amorphous In-Ga-Zn-O (In:Ga:Zn = 1:1:2), Zn atom (with a share of the trapped electrons; neighbours O at 1.97, 2.05 and 2.12 Å; nearest metal In at 2.60 Å; 2.46 Å from the defect) at interstitial H (charge -1; as a hydroxyl; nearest metals Zn at 2.5 Å, Zn at 2.5 Å, Zn at 2.7 Å, Ga at 2.8 Å and In at 3.1 Å) by LAK on r2SCAN geometries (remark: such values missed their lab check; a learned potential made the glass; it may ionize in a larger cell; metals trap two of the electrons, and in HSE06 such forms are almost never as stable as charge +1; includes a lasting rearrangement of the glass) → zinc-67 quadrupolar coupling C_Q 31.1 MHz, asymmetry parameter η of the electric field gradient tensor 0.65
O_i point defect near the interface of a-HfO2 on a-SiO2, d = 1.0 Å from interface 2 (a-HfO2 side), Hf_2O_1 neighbour shell at q = +2, Hf_2Si_1 at q = -2 by HISS (remark: one site in one model; the defect moves or rebonds away from this site; not converged with the cell's size; the same calculation in HSE06 missed its lab check) → effective Hubbard correlation energy U of the defect at charge -1 -0.81 eV
(CH3)2NNH2* → CH3N(CH2)NH2* + H* on Ir(111) with 2.5 Me-amd per nm², 1.61 nm² cell, Me-amd: N,N'-dimethylacetamidinate by harmonic transition-state theory on r2SCAN+rVV10//rev-vdW-DF2 (remark: the same calculation in rev-vdW-DF2 missed its lab check on clean surfaces' barriers; any barrier to entering the layer is left out; may be too fast, as any rise to the separated fragments isn't counted) → log10 of the reactive sticking probability at 300 °C, assuming no blocking by the layer -0.4
polar o-phase HfO2 (Pca21, No. 29) with Se at an anion-site fraction of 3.12%, Hf32O62Se2 supercell, zero stress by LDA (remark: not checked against measurements) → unit-cell parameter a 5.222 angstrom, b-axis lattice constant 5.023 angstrom, unit-cell dimension along the c axis 5.017 angstrom
tin substituting for gallium near the interface of amorphous Al2O3 on amorphous InGa3Zn2O8, at a depth of 0.7 Å in amorphous InGa3Zn2O8 from interface 1, 4-fold coordinated by O by TASK (remark: one site in one model; a metastable level in HSE06; the glass itself may hold the carrier; includes a wider rearrangement of the stack; not converged with the cell's size; the same calculation in HSE06 missed its lab check) → thermodynamic charge-state transition energy (0/-1) measured from the valence band top of amorphous InGa3Zn2O8 1.88 eV
cubic yttrium oxide [Ia-3, cubic], pair made of Al on the Y site and Ge on the Y site, charge 0, spin 1/2, on the Y site with 6 O at a mean 2.28 Å and the Y site with 6 O at a mean 2.28 Å, about C1 symmetry, nucleus: O with 1 Ge at 1.82 Å and 2 Y at 2.25 to 2.32 Å, 1.82 Å from the atom with the most spin by HSE06 (remark: this charge is never the stable one) → integrated p spin density inside the atomic PAW sphere 0.070 electrons
gas-phase protolysis SiH(N(CH3)2)3 + HCl → SiCl(N(CH3)2)3 + H2 by ωB97X-D3(BJ) → Si-Cl bond length in the first product (bond formed by the reaction) 2.09 angstrom, Mayer bond order between the newly bonded Si and Cl atoms in the first product 1.10, Hirshfeld charge q(Si) in the first product 0.44 e, r(H-H) for the newly formed bond in product 2 0.76 angstrom, MBO of the newly formed H–H bond in the second product 1.00
(111) surface of silicon with every outermost atom terminated by a single hydrogen atom, etch step (*Si)3Si(OCH3) + HF(g) → (*Si)2SiF(OCH3) + *SiH (HF breaking the Si-Si back bond), simulation box with 1.15 nm² in-plane area by RPBE//r2SCAN+rVV10 (remark: r2SCAN+rVV10 missed its lab check on barriers) → ΔE‡ relative to the adsorbed reactants 2.01 eV, ΔETS vs. isolated reactants 1.83 eV, ΔE‡_rev 1.86 eV
bilayer of GaSe-type GaInS2 (S-Ga-In-S from the bottom) on HfSe2 sliding from AbC AbbA to AbC BccB stacking, stacking written from the bottom layer up, anion sites capitalized, lattice mismatch fully accommodated by strain by LDA (remark: not checked against measurements; the LDA lacks long-range dispersion) → interlayer binding energy (in AbC AbbA stacking) 11.68 meV/Å²
hexagonal germanium dioxide, pair made of Al on the Ge site and an O vacancy defect, charge +1, atom: O with 3 Ge at 1.85 to 2.01 Å, 2.0 Å from the defect by PBEsol ΔSCF on r2SCAN geometries (remark: such values missed their lab check) → O 1s core-electron binding energy shift (ΔCEBE) relative to the pristine lattice 1.59 eV
monoclinic HfO2(-111) fluorinated to 18.3 F atoms/nm², C atom (bonded to 2 H and 2 C; one of 2 alike) of intact adsorbed BuSH, 0.76 nm⁻² coverage by r2SCAN ΔSCF on r2SCAN+rVV10 geometries (remark: not checked against measurements; the surface is metastable, as it has a lower form; a bond of the surface opens) → core-level C 1s binding-energy shift (relative to C bonded to 2 H and 2 C in gaseous BuSH, the lower in binding energy of 2 such) -0.02 eV, initial-state part of the C 1s shift (relative to C bonded to 2 H and 2 C in gaseous BuSH, the lower in binding energy of 2 such) 0.73 eV, final-state (screening) part of the C 1s shift (relative to C bonded to 2 H and 2 C in gaseous BuSH, the lower in binding energy of 2 such) -0.75 eV
SiH2F-SiH3 + HF2⁻ + NH4⁺ (aqueous Si–Si cleavage, Si cluster model), 3 extra explicit H2O, [preassociated etchant] = 1 M, associative alternative to the lowest-energy path found by DLPNO-CCSD(T)/CBS//B3LYP-D4 plus ωB97M-V/SMD solvation (remark: this method missed its lab check) → ΔG‡(25 °C, largest rise from reactants or any earlier minimum) 84.4 kJ/mol
gaseous MoClF3 by ωB97X-D3(BJ) → net dipole moment 0.79 D
antipolar o-HfO2 (Pbca) with 6.25% Mg cation substitution compensated by 3.12% vacancies on the O sublattice, -2% biaxial strain relative to the polar phase's (001) plane, lowest-energy orientation for this phase, one Hf30Mg2O62 SQS cell by r2SCAN+rVV10 (remark: not checked against measurements) → minimum pseudocubic lattice parameter 4.923 angstrom, pseudocubic lattice parameter bpc, with apc ≤ bpc ≤ cpc 5.100 angstrom, largest pseudocubic lattice parameter 5.208 angstrom
amorphous In-Ga-Zn-O (In:Ga:Zn = 3:2:1), O atom (bonded to 1 In, 2 Ga and 1 Zn; 3.04 Å from the defect) at an O vacancy with one H 2.8 Å away (charge -1; as H on metal; the missing O was bonded to 4 In; the metals nearest to the vacant site are In at 1.7 Å, In at 2.0 Å, In at 2.2 Å, In at 2.4 Å and Ga at 3.4 Å) by HSE06 on r2SCAN geometries (remark: such values missed their lab check; a learned potential made the glass; it may ionize in a larger cell; metals trap two of the electrons, and in HSE06 such forms are almost never as stable as charge +1) → ¹⁷O quadrupolar coupling constant C_Q -2.92 MHz
cyclo[CH2CHCHCHCHCHCHCH]* + * → cyclo[CCHCH2CHCHCHCHCH]* + H* over Rh(100) by rev-vdW-DF2 → stretched C-H bond length in the TS geometry (bond breaking) 1.66 angstrom, transition-state imaginary-mode wavenumber with immobile slab atoms, sign dropped 788 cm⁻¹, net charge on the adsorbate at the saddle point (Bader partitioning) -0.36 e, zero-point vibrational energy correction to the forward reaction barrier -0.19 eV